DFT-r2SCAN gives a 2D form of NbCoTe₂ (isotropic in-plane strain of -2%) an energy relative to the unstrained structure of 9.148 meV atom⁻¹ and an average in-plane stress σ_2D (+ tensile, − compressive) of -2.529 N/m.
PET-OMat-S (machine-learned potential) predicts that K₂Ge₂Se₅ (P2₁/m, no. 11) (+6.75% [001]/[010] shear strain) (remark: doubtful) has an energy relative to the unstrained structure of 1.484 meV atom⁻¹ and a shearing stress (τ) of 0.208 GPa.
rigid-ion Morse (force field) gives BaSrTi₂O₆ (Pmm2, no. 25) (+0.8% strain applied along the [001] axis) (remark: doubtful) an energy relative to the unstrained structure of 0.580 meV atom⁻¹ and a longitudinal stress in uniaxial tension (+) or compression (−) of 1.880 GPa.
PET-MAD-S 1.6 (machine-learned potential) gives HfTi3Si4 (Pmn21) (-1.5% biaxial strain in the (001) plane, other dimensions held) an energy relative to the unstrained structure of 7.451 meV atom⁻¹ and a mean in-plane stress (negative in compression) of -5.356 GPa.
PBE+D3(BJ) predicts that HfS₃ (P2₁/m, no. 11) (under biaxial strain of +4.5% in the (001) plane) has an energy relative to the unstrained structure of 34.18 meV atom⁻¹ and a mean in-plane stress (negative in compression) of 5.814 GPa.
PET-MAD-S 1.6 (machine-learned potential) predicts that In₂AlSb₂As (P3m1, no. 156) (under biaxial strain of +1.2% in the (0001) plane) has an energy relative to the unstrained structure of 2.779 meV atom⁻¹ and a mean in-plane stress (negative in compression) of 1.185 GPa.
PET-MAD-S 1.6 (machine-learned potential) gives Pb₃ZrTi₂O₉ (Pmm2, no. 25) (under biaxial strain of +1% in the (100) plane) an energy relative to the unstrained structure of 1.317 meV atom⁻¹ and a mean in-plane stress (negative in compression) of 1.528 GPa.
PET-OMat-S (machine-learned potential) predicts that GaAlAsSb (R3m, no. 160) (under biaxial strain of +2% in the (0001) plane) has an energy relative to the unstrained structure of 7.267 meV atom⁻¹ and a mean in-plane stress (negative in compression) of 2.114 GPa.